r2SCAN+rVV10 predicts that a surface Co atom (bonded to 9 Co, and to N of the adsorbate; 0.2 Å above the adsorbate-free surface's top heavy atom; one of 2 alike) beside the adsorbed product of the step SiMe3* → SiMe2* + Me* (earlier: SiMe3(NMe2) dissociates at its bond to NMe2) on clean Co(0001) (1.19 nm⁻² coverage) (remark: the product may have lower forms) has a smallest bond length d(Co–Co) of 2.45 angstrom, a d_max(Co–Co) of 2.56 angstrom and a Co(surface)-N(adsorbate) bond distance of 2.02 angstrom.